Computed values

| crystal | symmetry | system | method | remark | result | expt. |
|---|---|---|---|---|---|---|
| Pt3Mo | Pmmn | - | AM05 | - | electronic density of states near the Fermi level (within about 0.2 eV) 0.722 states/eV per atom | - |
| CmNi2 | Fd-3m | - | optPBE-vdW | not the ground state | electronic density of states near the Fermi level (within about 0.2 eV) 0.434 states/eV per atom; spin polarization near EF -2.37 %; largest local magnetic moment (spin contribution) 6.633 μ_B | - |
| In2GeBi2 | C2/m | - | BLYP | doubtful | electronic density of states near the Fermi level (within about 0.2 eV) 0.361 states/eV per atom | - |
| osbornite (titanium nitride) | - | shear strain of +2.4% between the [001] and [110] directions | PBEsol | - | electronic density of states near the Fermi level (within about 0.2 eV) 0.400 states/eV per atom; mean Fermi speed 7.296 10⁵ m/s; free-carrier plasma energy averaged over all directions 7.916 eV; mean ρ0 × λ over crystal directions 5.923 10⁻¹⁶ Ω m²; strain energy Es 2.985 meV/atom; stress in shear 4.158 GPa | unstrained TiN (Fm-3m): plasma energy 7 eV |